## Pt2CoFe [P4/mmm, no. 123]
r²SCAN results
remark: doubtful: it includes the strain energy of another functional's geometry
ΔE relative to Cmmm: 7.92 meV/atom

## ZrMn5La3O14 [P321, no. 150]
PBE+U results
maximum local spin moment: 4.250 μ_B

## MoRuPt4Si6 [Pm], +2.25% shear strain between [010] and [001]
AM05 results
electronic DOS in a window of about ±0.4 eV centered on the Fermi energy: 0.290 states/eV per atom
energy relative to the unstrained structure: 2.917 meV/atom
shear stress τ: 2.877 GPa

## matlockite (PbFCl) [P4/nmm]
AM05 results
bulk modulus K: 57 GPa

## α-stannous oxide [P4/nmm, no. 129], ε_biax = +0.8% in the (001) plane
PBE+D3(BJ) results
strain perpendicular to the (001) plane: -0.541 %

## FeCa3N3 [P63/m, no. 176]
r²SCAN results
net spin moment: 0.00 μB/atom

## WV3O8 [P1, no. 1], cell parameters taken from Hf3WO8
GGA-PBE results
net spin moment: 0.42 μB/atom

## SnGe9Si6 [P3m1, no. 156], uniaxial [0001] strain of +1%
GGA-PBE results
theoretical energy band gap: 0.00 eV